Computed values

Formula  Space group  Theory  Average electron effective mass [m_0]
ordered InSe₀.₇₅S₀.₂₅  No. 156  PBE+D3  0.08